HSE06 run on Cs2SrCaF6 [P4/mmm, No. 123] finished: calculated min. direct gap = 8.67 eV, calculated energy gap including spin-orbit interaction = 8.63 eV
r²SCAN run on La2YZnO [P4/mmm, No. 123] finished: enthalpy of formation = -1.3 eV atom⁻¹
r²SCAN run on CsZn2HP2O8 [Cmce] finished: hydrostatic pressure coefficient of the energy gap = 65.1 meV/GPa, calculated volumetric deformation potential of the energy gap = -2.74 eV, calculated change in the smallest direct energy gap per unit volumetric strain = -2.74 eV, bulk modulus (K) = 42.1 GPa
r²SCAN run on Sc2ZrCo [Cmcm, No. 63] finished: ⟨ε_2^inter⟩ (800–2500 nm) = 37
r²SCAN run on Rb7NaZn2O6 [P-1] finished: B/G ratio = 2.64, longitudinal wave velocity = 3.33 km/s, shear wave velocity = 1.67 km/s, average sound velocity = 1.87 km/s, Θ_D = 202 K, minimum lattice contribution to the thermal conductivity = 0.49 W/m·K
r²SCAN run on Zr3SnP [Cmcm] finished: distance between the nearest zirconium and phosphorus atoms = 2.50 Å, distance between the nearest zirconium and tin atoms = 2.95 Å
r2SCAN+rVV10 shifted to the HSE06 gap run on C20H44Li2N4 [P-1] finished: absorption threshold for vertical transitions at α = 1 μm⁻¹ = 4.43 eV, calculated absorption onset relative to the band gap = 0.09 eV, absorption threshold for vertical transitions at α = 10 μm⁻¹ = 6.93 eV, direct contribution to the absorption coefficient at 589 nm = 0.00 per μm, ideal solar cell efficiency η (thickness L = 0.5 μm, direct absorption) = 0.0 %
r²SCAN run on Sc6Sn2ON [Fm-3m, No. 225] finished: DOS(E_F) = 0.73 per eV per atom